Computed values

formula & symmetry & theory & total magnetic moment per atom [μB per atom] \\
\hline
magnesium rhenium sulfide MgReS$_4$ & Cmmm, orthorhombic & PBEsol+SOC & 0.11 \\